DFT results

[r2SCAN+rVV10] ordered In0.75Al0.25Sb in P-43m: ΔEf = -0.20 eV/atom
[r2SCAN] lacunar spinel GeV4S8: ΔEf = -1.04 eV/atom